Calculated properties

| Formula | Symmetry | Theory | Result | observed |
|---|---|---|---|---|
| N-phase sodium niobate | - | DFT-LDA | formation enthalpy -2.88 eV/atom | NaNbO3 (Pbcm): formation enthalpy -1315.9 kJ/mol (298 K) |
| RhPd8 | I4/mmm | DFT (PBEsol) | average volume per atom 14.4 Å³ per atom | - |
| RbLiZnO2 | C2/m | N12-SX | calculated largest spacing between adjacent energy levels near the Fermi level 3.874 eV; calculated E_LUMO − E_HOMO 3.874 eV | - |
| Zr6Se3S | Amm2 | HSE06 hybrid DFT | calculated bandgap energy 0.00 eV | - |